G0W0@ωB97X-D3(BJ)//ωB97X-D3(BJ) gives gaseous RuHF3 (name: trifluorohydridoruthenium) (remark: not checked against measurements; a ground state's spin is unsure) a binding energy of occupied level 1, counted from the highest, with levels of like energy grouped of 10.9 eV, a binding energy of occupied level 2, counted from the highest, with levels of like energy grouped of 14.0 eV, a binding energy of occupied level 3, counted from the highest, with levels of like energy grouped of 15.1 eV, a binding energy of occupied level 4, counted from the highest, with levels of like energy grouped of 15.5 eV, a binding energy of occupied level 5, counted from the highest, with levels of like energy grouped of 16.3 eV and a binding energy of occupied level 6, counted from the highest, with levels of like energy grouped of 16.8 eV.
G0W0@ωB97X-D3(BJ)//ωB97X-D3(BJ) predicts that gaseous GeMe2(CF3) (name: dimethyl(trifluoromethyl)germanium) (remark: not checked against measurements) has a binding energy of occupied level 1, counted from the highest, with levels of like energy grouped of 8.6 eV, a binding energy of occupied level 2, counted from the highest, with levels of like energy grouped of 11.2 eV, a binding energy of occupied level 3, counted from the highest, with levels of like energy grouped of 11.3 eV, a binding energy of occupied level 4, counted from the highest, with levels of like energy grouped of 11.5 eV, a binding energy of occupied level 5, counted from the highest, with levels of like energy grouped of 11.6 eV and a binding energy of occupied level 6, counted from the highest, with levels of like energy grouped of 14.6 eV.
G0W0@ωB97X-D3(BJ)//ωB97X-D3(BJ) gives gaseous TiCpMe3 (name: (cyclopentadienyl)trimethyltitanium) (remark: not checked against measurements) a binding energy of occupied level 1, counted from the highest, with levels of like energy grouped of 9.2 eV, a binding energy of occupied level 2, counted from the highest, with levels of like energy grouped of 9.3 eV, a binding energy of occupied level 3, counted from the highest, with levels of like energy grouped of 9.5 eV, a binding energy of occupied level 4, counted from the highest, with levels of like energy grouped of 13.1 eV, a binding energy of occupied level 5, counted from the highest, with levels of like energy grouped of 13.3 eV and a binding energy of occupied level 6, counted from the highest, with levels of like energy grouped of 13.5 eV.
G0W0@ωB97X-D3(BJ)//ωB97X-D3(BJ) gives gaseous AuMe(CNMe) (name: methyl(methyl isocyanide)gold) (remark: not checked against measurements) a binding energy of occupied level 1, counted from the highest, with levels of like energy grouped of 8.5 eV, a binding energy of occupied level 2, counted from the highest, with levels of like energy grouped of 10.1 eV, a binding energy of occupied level 3, counted from the highest, with levels of like energy grouped of 10.2 eV, a binding energy of occupied level 4, counted from the highest, with levels of like energy grouped of 10.2 eV, a binding energy of occupied level 5, counted from the highest, with levels of like energy grouped of 12.8 eV and a binding energy of occupied level 6, counted from the highest, with levels of like energy grouped of 13.8 eV.
G0W0@ωB97X-D3(BJ)//ωB97X-D3(BJ) gives gaseous SnH3(NCO) (name: trihydrido(isocyanato)tin) a binding energy of occupied level 1, counted from the highest, with levels of like energy grouped of 10.9 eV.
G0W0@ωB97X-D3(BJ)//ωB97X-D3(BJ) predicts that gaseous IrF3(NH2) (name: amidotrifluoroiridium) (remark: not checked against measurements) has a binding energy of occupied level 1, counted from the highest, with levels of like energy grouped of 10.5 eV, a binding energy of occupied level 2, counted from the highest, with levels of like energy grouped of 10.8 eV, a binding energy of occupied level 3, counted from the highest, with levels of like energy grouped of 11.6 eV, a binding energy of occupied level 4, counted from the highest, with levels of like energy grouped of 11.8 eV, a binding energy of occupied level 5, counted from the highest, with levels of like energy grouped of 11.9 eV and a binding energy of occupied level 6, counted from the highest, with levels of like energy grouped of 13.4 eV.
G0W0@ωB97X-D3(BJ)//ωB97X-D3(BJ) gives gaseous GeMe3(NiPr2) (name: (diisopropylamino)trimethylgermane) a binding energy of occupied level 1, counted from the highest, with levels of like energy grouped of 7.7 eV, a binding energy of occupied level 2, counted from the highest, with levels of like energy grouped of 10.5 eV, a binding energy of occupied level 3, counted from the highest, with levels of like energy grouped of 11.6 eV, a binding energy of occupied level 4, counted from the highest, with levels of like energy grouped of 11.9 eV, a binding energy of occupied level 5, counted from the highest, with levels of like energy grouped of 12.4 eV and a binding energy of occupied level 6, counted from the highest, with levels of like energy grouped of 12.7 eV.
G0W0@ωB97X-D3(BJ)//ωB97X-D3(BJ) gives gaseous TaF4(OH) (name: tetrafluoro(hydroxo)tantalum) (remark: not checked against measurements) a binding energy of occupied level 1, counted from the highest, with levels of like energy grouped of 13.9 eV, a binding energy of occupied level 2, counted from the highest, with levels of like energy grouped of 14.8 eV, a binding energy of occupied level 3, counted from the highest, with levels of like energy grouped of 15.2 eV, a binding energy of occupied level 4, counted from the highest, with levels of like energy grouped of 15.6 eV, a binding energy of occupied level 5, counted from the highest, with levels of like energy grouped of 15.9 eV and a binding energy of occupied level 6, counted from the highest, with levels of like energy grouped of 16.2 eV.
G0W0@ωB97X-D3(BJ)//ωB97X-D3(BJ) gives gaseous CoMe(CO) (name: carbonyl(methyl)cobalt) (remark: not checked against measurements) a binding energy of occupied level 1, counted from the highest, with levels of like energy grouped of 8.5 eV, a binding energy of occupied level 2, counted from the highest, with levels of like energy grouped of 8.6 eV, a binding energy of occupied level 3, counted from the highest, with levels of like energy grouped of 8.8 eV, a binding energy of occupied level 4, counted from the highest, with levels of like energy grouped of 9.2 eV, a binding energy of occupied level 5, counted from the highest, with levels of like energy grouped of 10.0 eV and a binding energy of occupied level 6, counted from the highest, with levels of like energy grouped of 10.1 eV.
G0W0@ωB97X-D3(BJ)//ωB97X-D3(BJ) gives gaseous InMe3(NHMe2) (name: (dimethylamine)trimethylindium) a binding energy of occupied level 1, counted from the highest, with levels of like energy grouped of 8.6 eV.
G0W0@ωB97X-D3(BJ)//ωB97X-D3(BJ) predicts that gaseous Fe(C2Me2)(CO)4 (name: (2-butyne)tetracarbonyliron) (remark: not checked against measurements) has a binding energy of occupied level 1, counted from the highest, with levels of like energy grouped of 7.8 eV, a binding energy of occupied level 2, counted from the highest, with levels of like energy grouped of 8.0 eV, a binding energy of occupied level 3, counted from the highest, with levels of like energy grouped of 8.3 eV, a binding energy of occupied level 4, counted from the highest, with levels of like energy grouped of 9.0 eV, a binding energy of occupied level 5, counted from the highest, with levels of like energy grouped of 10.0 eV and a binding energy of occupied level 6, counted from the highest, with levels of like energy grouped of 10.4 eV.
G0W0@ωB97X-D3(BJ)//ωB97X-D3(BJ) predicts that gaseous P(O)H (name: hydridooxophosphorus) has a binding energy of occupied level 1, counted from the highest, with levels of like energy grouped of 10.4 eV, a binding energy of occupied level 2, counted from the highest, with levels of like energy grouped of 13.6 eV, a binding energy of occupied level 3, counted from the highest, with levels of like energy grouped of 15.0 eV and a binding energy of occupied level 4, counted from the highest, with levels of like energy grouped of 19.5 eV.
G0W0@ωB97X-D3(BJ)//ωB97X-D3(BJ) gives gaseous NMe2 (name: dimethylaminyl radical) (remark: not checked against measurements) a binding energy of occupied level 1, counted from the highest, with levels of like energy grouped of 9.9 eV, a binding energy of occupied level 2, counted from the highest, with levels of like energy grouped of 10.6 eV, a binding energy of occupied level 3, counted from the highest, with levels of like energy grouped of 13.5 eV, a binding energy of occupied level 4, counted from the highest, with levels of like energy grouped of 14.0 eV, a binding energy of occupied level 5, counted from the highest, with levels of like energy grouped of 14.3 eV and a binding energy of occupied level 6, counted from the highest, with levels of like energy grouped of 15.3 eV.
G0W0@ωB97X-D3(BJ)//ωB97X-D3(BJ) predicts that gaseous SbCl2(NEt2) (name: dichloro(diethylamido)antimony) has a binding energy of occupied level 1, counted from the highest, with levels of like energy grouped of 8.9 eV.
G0W0@ωB97X-D3(BJ)//ωB97X-D3(BJ) gives gaseous OsH4 (name: osmium tetrahydride) (remark: not checked against measurements) a binding energy of occupied level 1, counted from the highest, with levels of like energy grouped of 9.0 eV, a binding energy of occupied level 2, counted from the highest, with levels of like energy grouped of 12.5 eV and a binding energy of occupied level 3, counted from the highest, with levels of like energy grouped of 13.5 eV.
G0W0@ωB97X-D3(BJ)//ωB97X-D3(BJ) predicts that gaseous ReO3H (name: hydridotrioxorhenium) (remark: not checked against measurements) has a binding energy of occupied level 1, counted from the highest, with levels of like energy grouped of 12.7 eV, a binding energy of occupied level 2, counted from the highest, with levels of like energy grouped of 13.1 eV, a binding energy of occupied level 3, counted from the highest, with levels of like energy grouped of 14.5 eV, a binding energy of occupied level 4, counted from the highest, with levels of like energy grouped of 15.3 eV, a binding energy of occupied level 5, counted from the highest, with levels of like energy grouped of 15.8 eV and a binding energy of occupied level 6, counted from the highest, with levels of like energy grouped of 16.3 eV.
G0W0@ωB97X-D3(BJ)//ωB97X-D3(BJ) gives gaseous SiH2(SMe) (name: dihydrido(methanethiolato)silicon) (remark: not checked against measurements) a binding energy of occupied level 1, counted from the highest, with levels of like energy grouped of 8.1 eV, a binding energy of occupied level 2, counted from the highest, with levels of like energy grouped of 9.6 eV, a binding energy of occupied level 3, counted from the highest, with levels of like energy grouped of 10.2 eV, a binding energy of occupied level 4, counted from the highest, with levels of like energy grouped of 11.2 eV, a binding energy of occupied level 5, counted from the highest, with levels of like energy grouped of 11.5 eV and a binding energy of occupied level 6, counted from the highest, with levels of like energy grouped of 12.4 eV.
G0W0@ωB97X-D3(BJ)//ωB97X-D3(BJ) predicts that gaseous PH(NEtMe)2 (name: bis(ethylmethylamino)phosphine) has a binding energy of occupied level 1, counted from the highest, with levels of like energy grouped of 8.2 eV, a binding energy of occupied level 2, counted from the highest, with levels of like energy grouped of 8.8 eV, a binding energy of occupied level 3, counted from the highest, with levels of like energy grouped of 9.4 eV, a binding energy of occupied level 4, counted from the highest, with levels of like energy grouped of 12.2 eV, a binding energy of occupied level 5, counted from the highest, with levels of like energy grouped of 12.6 eV and a binding energy of occupied level 6, counted from the highest, with levels of like energy grouped of 13.2 eV.
G0W0@ωB97X-D3(BJ)//ωB97X-D3(BJ) gives gaseous BCl2(OtBu) (name: (tert-butoxy)dichloroborane) a binding energy of occupied level 1, counted from the highest, with levels of like energy grouped of 11.2 eV, a binding energy of occupied level 2, counted from the highest, with levels of like energy grouped of 11.4 eV, a binding energy of occupied level 3, counted from the highest, with levels of like energy grouped of 11.8 eV, a binding energy of occupied level 4, counted from the highest, with levels of like energy grouped of 11.9 eV, a binding energy of occupied level 5, counted from the highest, with levels of like energy grouped of 12.3 eV and a binding energy of occupied level 6, counted from the highest, with levels of like energy grouped of 12.8 eV.
G0W0@ωB97X-D3(BJ)//ωB97X-D3(BJ) predicts that gaseous ZrCl2(NH2)2 (name: diamidodichlorozirconium) (remark: not checked against measurements) has a binding energy of occupied level 1, counted from the highest, with levels of like energy grouped of 10.1 eV, a binding energy of occupied level 2, counted from the highest, with levels of like energy grouped of 10.5 eV, a binding energy of occupied level 3, counted from the highest, with levels of like energy grouped of 11.6 eV, a binding energy of occupied level 4, counted from the highest, with levels of like energy grouped of 11.9 eV, a binding energy of occupied level 5, counted from the highest, with levels of like energy grouped of 12.6 eV and a binding energy of occupied level 6, counted from the highest, with levels of like energy grouped of 13.6 eV.
G0W0@ωB97X-D3(BJ)//ωB97X-D3(BJ) predicts that gaseous AlMe(NiPr2) (name: (diisopropylamido)(methyl)aluminium) (remark: not checked against measurements) has a binding energy of occupied level 1, counted from the highest, with levels of like energy grouped of 7.2 eV, a binding energy of occupied level 2, counted from the highest, with levels of like energy grouped of 8.2 eV, a binding energy of occupied level 3, counted from the highest, with levels of like energy grouped of 10.3 eV, a binding energy of occupied level 4, counted from the highest, with levels of like energy grouped of 10.7 eV, a binding energy of occupied level 5, counted from the highest, with levels of like energy grouped of 11.6 eV and a binding energy of occupied level 6, counted from the highest, with levels of like energy grouped of 11.7 eV.
G0W0@ωB97X-D3(BJ)//ωB97X-D3(BJ) predicts that gaseous WH2F2 (name: difluorodihydridotungsten) (remark: not checked against measurements; a ground state's spin is unsure) has a binding energy of occupied level 1, counted from the highest, with levels of like energy grouped of 8.6 eV, a binding energy of occupied level 2, counted from the highest, with levels of like energy grouped of 9.3 eV, a binding energy of occupied level 3, counted from the highest, with levels of like energy grouped of 12.2 eV, a binding energy of occupied level 4, counted from the highest, with levels of like energy grouped of 12.6 eV, a binding energy of occupied level 5, counted from the highest, with levels of like energy grouped of 12.7 eV and a binding energy of occupied level 6, counted from the highest, with levels of like energy grouped of 13.2 eV.
G0W0@ωB97X-D3(BJ)//ωB97X-D3(BJ) gives gaseous NbH5 (name: niobium pentahydride) (remark: not checked against measurements) a binding energy of occupied level 1, counted from the highest, with levels of like energy grouped of 11.3 eV, a binding energy of occupied level 2, counted from the highest, with levels of like energy grouped of 11.5 eV, a binding energy of occupied level 3, counted from the highest, with levels of like energy grouped of 11.5 eV and a binding energy of occupied level 4, counted from the highest, with levels of like energy grouped of 12.8 eV.
G0W0@ωB97X-D3(BJ)//ωB97X-D3(BJ) gives gaseous GaMe(SMe) (name: (methanethiolato)(methyl)gallium) (remark: not checked against measurements) a binding energy of occupied level 1, counted from the highest, with levels of like energy grouped of 7.5 eV, a binding energy of occupied level 2, counted from the highest, with levels of like energy grouped of 9.1 eV, a binding energy of occupied level 3, counted from the highest, with levels of like energy grouped of 9.7 eV, a binding energy of occupied level 4, counted from the highest, with levels of like energy grouped of 10.3 eV, a binding energy of occupied level 5, counted from the highest, with levels of like energy grouped of 11.7 eV and a binding energy of occupied level 6, counted from the highest, with levels of like energy grouped of 12.1 eV.